First-principles data

crystal  symmetry  case  theory  remark  result
MoSnO5  #11  -0.8% equibiaxial strain in (001)  rev-vdW-DF2  doubtful: the k-points may have missed a band edge, or a crossing of bands  me* 2.90 m0
rubidium iron molybdate (RbFeMo2O8)  #164  [1-100] axis strained uniaxially by +1.5%  DFT (LDA)  -  avg. transverse strain εT -0.554 %